r2SCAN predicts that vacancy-mediated copper diffusion in iridium(IV) oxide in P42/mnm, #136 (substitutional on the Ir site, paired with an Ir vacancy, chemical potentials limited by the elemental phases or spontaneous vacancy formation, competing compounds neglected) (remark: this method missed its lab check; a structure wasn't relaxed in its final electronic state; diffusion in real samples may be far faster) has a diffusion activation energy at the equilibrium vacancy concentration under Ir-rich conditions of 8.52 eV and a diffusion activation energy at the equilibrium vacancy concentration under O-rich conditions of 5.66 eV. optB88-vdW//rev-vdW-DF2 gives ZrZn22 in Fd-3m, #227 (remark: not checked against measurements) a Δ_fH at T = 298 K within the harmonic approximation of -0.060 eV atom⁻¹. rev-vdW-DF2 predicts that CHC* on Si/Ti-terminated Ti5Si3(0001) (remark: this method missed its lab check; the program warned about an electronic state) has a formation energy w.r.t. CH4(g) + H2(g) of 0.86 eV. PBEsol predicts that the band of the O-H stretch of hydrogen-bonded OH bonded to Si (the lower in wavenumber of 2 such; one mode per cell) at the reacting site after the step O-H* + SiMe2(NMe2)2 → O-SiMe2(NMe2)* + HNMe2 on (101) surface of α-cristobalite SiO2 with 4.9 Q³ silanols/nm² (1.6 nm² surface cell) (remark: not checked against measurements; the product may have lower forms) has an IR intensity per cell from the dynamic dipole normal to the surface of 1400 km/mol. ωB97M-V//r²SCAN+rVV10 predicts that the reaction Ge-H* + Hf(NMe2)4 → Ge-Hf(NMe2)3* + HNMe2 (ligand exchange on a hydrogen-ended surface) on germanium (100)-(2×1) surface, dimer dangling bonds each saturated by one H (1.28 nm² supercell) (remark: not checked against measurements) has an E_a (relative to the adsorbed state) of 0.53 eV, an E_TS relative to separated reactants of -0.27 eV, an activation energy of the reverse reaction starting from the adsorbed products of 0.71 eV and a max(E_j − E_i) over all states i and later states j of the reaction path, including the desorbed state of 0.53 eV. dielectric-dependent range-separated hybrid r²SCAN predicts that Zn_Mo defect in a free-standing 2H-MoTe2 monolayer (remark: such values missed their lab check) has a (+/0) donor level above the valence band of 0.44 eV, a donor ionization energy (+/0) of 1.47 eV, an ε(+1/0) vs. vacuum of -4.96 eV, an acceptor ionization energy (0/-) of 1.10 eV, a (0/-) acceptor level below the conduction band of 0.81 eV and an ε(0/-1) vs. vacuum of -4.30 eV. LAK on r²SCAN geometries gives an In atom (neighbours O at 2.04, 2.12, 2.18, 2.25, 2.26 and 2.60 Å; nearest metal In at 3.14 Å; 5.74 Å from the defect) at an O vacancy (charge +1; the missing O was bonded to 1 In and 3 Zn; nearest metals Zn at 1.9 Å, Zn at 2.4 Å, In at 2.4 Å, Zn at 2.5 Å and In at 3.3 Å) in amorphous In-Zn oxide (In:Zn = 2:1) (remark: a learned potential made the glass; this form is never the stable one in HSE06) a s-orbital spin population in the atom's PAW sphere of 0.002 electrons, a p-projected spin density integrated over the atomic PAW sphere of 0.001 electrons and a local d spin magnetization in the PAW sphere of 0.001 electrons. rev-vdW-DF2 predicts that the band of the umbrella of CH3 bonded to N (one mode per cell) at the reacting site after the step Si-H* + Hf(NEtMe)4 → Si-NEtMe* + HfH(NEtMe)3 on Si(100)-(2×1)-H phase with all dimers doubly occupied as H–Si–Si–H (1.2 nm² surface cell) (remark: the product may have lower forms) has a harmonic frequency of 1402 cm^-1. ωB97M-V//ωB97X-D3(BJ) gives gaseous WF3(OH) (name: trifluoro(hydroxo)tungsten) (remark: not checked against measurements) a vertical ionization energy of 9.25 eV, an adiabatic ionisation energy of 8.36 eV, an electron affinity at the fixed neutral geometry of 0.81 eV and an EA_ad of 1.55 eV. r²SCAN with a full core hole gives an O atom (neighbours Ga at 2.05 Å (which has 6 O), In at 2.11 Å (6 O), In at 2.15 Å (3 O), In at 2.25 Å (5 O); 2.14 Å from the defect) at an O vacancy (charge 0; the missing O was bonded to 3 In and 1 Ga; nearest metals In at 1.7 Å, In at 2.2 Å, Ga at 2.2 Å, In at 2.3 Å and Ga at 3.5 Å) in amorphous InGaZnO4 (a-InGaZnO4) (1 eV smearing, energy calibration from the experimental ZnO peak position) (remark: not checked against measurements; a learned potential made the glass; it may ionize in a larger cell) a peak absorption cross section at the oxygen K edge (1st peak out of 4) of 1.02 Mb, an oxygen K-edge photoabsorption cross section at peak 2 of 4 of 0.54 Mb, an O K-edge NEXAFS cross section at the 3rd of 4 maxima of 0.63 Mb and an O K-edge absorption cross section at the 4th of 4 peaks of 0.59 Mb. r²SCAN-D4//ωB97X-D3(BJ) predicts that the gas-phase dissociative ionization e⁻ + RhCp(CO)2 → RhCp(CO)⁺ + CO + 2 e⁻ (remark: not checked against measurements) has a thermodynamic threshold (T = 0 K) of 9.43 eV. r²SCAN with HSE06 band edges gives a hydrogen dopant on an oxygen site in A-lanthanum sesquioxide (at the 1a Wyckoff position with 6 La + 6 O neighbours, average distance 2.94 Å) (remark: a further charge may be stable; this method missed its lab check) a lowest stable charge state of 0.00 e. LAK on r²SCAN geometries predicts that an O atom (bonded to 2 In and 2 Zn; 2.59 Å from the defect) at an O vacancy holding one H (charge +1; as H on metal; the missing O was bonded to 4 In; nearest metals In at 2.1 Å, In at 2.2 Å, In at 2.8 Å, Zn at 3.2 Å and In at 3.2 Å) in a-InZnO (In:Zn = 1:1) (remark: such values missed their lab check; a learned potential made the glass; includes a lasting rearrangement of the glass) has a NQCC C_Q for ¹⁷O of -3.28 MHz. r2SCAN gives an ordered alloy with antimony at a site fraction x = 1/4 on the arsenic sublattice of gallium monoarsenide in F-43m, #216 (P-43m Ga4As3Sb cell, zero net charge, (111)[11-2] shear deformation with all other strains free to relax) a volumetric strain at a shear strain of 21% of -0.8 %, a volumetric strain at a shear strain of 24.5% of -1.2 %, a volumetric strain at a shear strain of 28% of -1.7 %, a volumetric strain at a shear strain of 31.5% of -2.4 %, a volumetric strain at a shear strain of 35% of -3.2 % and a volumetric strain at a shear strain of 38.5% of -4.0 %. ωB97M-V//ωB97X-D3(BJ) predicts that the gas-phase dissociative electron attachment e⁻ + Ti(NH2)(NMe2) → Ti(NH2) + NMe2⁻ (remark: not checked against measurements; a structure keeps a stray imaginary mode) has a thermodynamic threshold (T = 0 K) of 3.00 eV. HSE06 on r²SCAN geometries gives an O atom (bonded to 2 Ga and 2 Zn at 1.85 to 2.12 Å) in a-GaZnO (Ga:Zn = 1:1) (undefected host, quenched structure no. 2) (remark: such values missed their lab check; a learned potential made the glass) a NQCC C_Q for ¹⁷O of 2.37 MHz. ωB97M-V//r²SCAN+rVV10 predicts that SiMe3F adsorbed on bare anatase TiO2(101) (coverage 0.86 per nm², reacted: split into SiC3H9 (on O) and F (on Ti), 1 Si-F bond opened) (remark: not checked against measurements; other products may be lower) has a reactive adsorption energy relative to the gas-phase molecule (negative = exothermic) of -1.24 eV. HSE06 on r²SCAN+rVV10 geometries gives titanium-doped HfO2 in the polar Pca2_1 phase, Ti on 6.25% of cation sites ((001) thin film, in-plane biaxial strain -2%, one Hf30Ti2O64 quasirandom supercell, homogeneous ferroelectric switching along the polar/spacer layer-exchange path) a calculated E_gap (at the transition state) of 4.8 eV. RPBE//rev-vdW-DF2 gives NO adsorbed on Al-terminated Al3Ta(110) (remark: the same calculation in rev-vdW-DF2 missed its lab check on binding energies) a Gibbs free energy change on adsorption (harmonic) at 200 °C and 10 Pa of -0.53 eV, a Gibbs free energy change on adsorption (harmonic) at 300 °C and 10 Pa of -0.27 eV and a Gibbs free energy change on adsorption (harmonic) at 400 °C and 10 Pa of -0.01 eV. scalar-relativistic MP2 gives an isolated pair of neutral He and Sn atoms (lowest electronic state found, classical scattering by the repulsive part of the potential, by centre-of-mass energy) (remark: not checked against measurements) a σ_m at 100 eV of 1.78 Å², a σ_m at 300 eV of 0.875 Å², a σ_m at 1000 eV of 0.357 Å² and a σ_m at 3000 eV of 0.132 Å². HSE06 gives O vacancy in amorphous In–Ga–Zn–O with a cation ratio In:Ga:Zn of 2:1:1 (171-atom supercell, sample 4, E_F at the CBM, referenced to ½O2) (remark: a learned potential made the glass; not checked against measurements) a lowest defect formation energy over all sites, charge state 0 of 2.47 eV. rev-vdW-DF2//r²SCAN+rVV10 gives the removal of one surface atom as Ni(g) on bare Ni(111) (0.62 nm² cell) (remark: not checked against measurements; an upper bound) a removal energy at the easiest site found, with any ligands taken from the surface of 5.96 eV. harmonic transition-state theory on RPBE//rev-vdW-DF2 predicts that the dissociation of BOC(CH3)(CHC(CH3)(O))* into acac* and B* on Ir(111) (acac: acetylacetonate) has a log10 of the forward rate constant in s⁻¹ at 200 °C of -3.0, a log10 of the forward rate constant in s⁻¹ at 300 °C of 0.0, a log10 of the forward rate constant in s⁻¹ at 400 °C of 2.0 and a log10 of the site-normalized backward rate constant in s⁻¹ at unit coverages, 300 °C of 8.6. rev-vdW-DF2//r²SCAN+rVV10 predicts that the reaction Ru(EtCp)2 → C14H17Ru* + H* (by C-H scission; Ru(EtCp)2 = bis(ethylcyclopentadienyl)ruthenium) at a full inhibitor layer of bis(dimethylamino)dimethylsilane (bound by SiMe2(NMe2)2 → SiC6H17N2* + ½ H2; 1.9 per nm²) on bare ruthenium(0001) (surface cell area 1.57 nm²) (remark: not checked against measurements; the inhibitors move aside, over an unknown barrier) has a reaction energy from the separated reactants to the adsorbed products of -0.16 eV. PBEsol on r²SCAN geometries gives vacancy-mediated cobalt diffusion in TiTaN2 in I41/amd, #141 (ordered-alloy cell, substitutional defect at N as a complex with a N monovacancy) (remark: the same calculation in r2SCAN missed its lab check) an E_a for diffusion at constant c_v of 1.91 eV. RPBE gives O diffusion along the Σ9 (114)[1-10] symmetric tilt grain boundary in bcc Mo (remark: the same calculation in r2SCAN missed its lab check) an energy of O in the substitutional position above its ground-state configuration there of 0.98 eV and an E(O_i) − E(most stable O state there) of 0.00 eV. r2SCAN gives Cr3Si-type Nb3Pt (geometry optimized at the r²SCAN level) (remark: the lattice has imaginary phonons at 295 K in one or more functionals) a resistivity–mean free path product, constant-λ approximation of 13.8 ×10⁻¹⁶ Ω m². HSE06 predicts that the molybdenum interstitial in zinc monoselenide (μ_i = μ_i(pure element) for every species) (remark: a lower state may be missing; a hybrid suits this metal reservoir poorly; not checked against measurements) has a defect formation energy E^f for a mid-gap Fermi level of 3.69 eV, an energetically most favorable charge state, Fermi level halfway between VBM and CBM of 2 e, an E_form at the VBM (q = +3) of 0.69 eV, an E_form at the VBM (q = +2) of 1.27 eV, an E_form at the VBM (q = +1) of 2.62 eV and an E_form at the VBM (q = 0) of 4.79 eV. r²SCAN+rVV10//rev-vdW-DF2 predicts that Rh(cyclo[CCHCHCHCH])(CH2CHCHCH2)/Rh(211) (remark: the same calculation in rev-vdW-DF2 missed its lab check; the slab's lower magnetic state isn't used) has a formation energy w.r.t. Rh(s) + CH4(g) + H2(g) of 7.35 eV. transition-state theory on rev-vdW-DF2//r²SCAN+rVV10 predicts that the reaction O-H* + MoCp2H2 → O-MoH(C5H5)2* + H2 (MoCp2H2 = bis(cyclopentadienyl)dihydridomolybdenum) on Cu2O(100) with 5.6 bridging OH per nm² (a model of copper's native oxide) (1.43 nm² cell, gas at 10 Pa) (remark: this method missed its lab check on sticking probabilities; a higher saddle may lie on the way; an unconfirmed saddle; with estimated vibrations) has a log10 of the rate constant from the adsorbed state in s⁻¹ at 250 °C of -8.1. ωB97M-V//ωB97X-D3(BJ) predicts that the reactant complex of the gas-phase abstraction Pt(MeCp)(CH3)3 + NH2 → Pt(cyclo[C(CH2)CHCHCHCH])(CH3)3 + NH3 (doublet state) (remark: not checked against measurements) has an enthalpy at 298 K with respect to the infinitely separated reactants of -11.5 kJ mol⁻¹. HSE06 (partly with r²SCAN force constants) + T-matrix and Boltzmann transport predicts that a silicon dopant on a tin site in rutile tin(IV) oxide in P42/mnm, #136 (direction-averaged, at a neutral defect density of 1e20 cm^-3) (remark: the same calculation in r2SCAN missed its lab check) has a lattice thermal conductivity at 300 K with defect scattering from the mass difference only of 41.4 W m⁻¹ K⁻¹ and a lattice thermal conductivity at 300 K with defect scattering from force-constant changes only of 40.7 W m⁻¹ K⁻¹.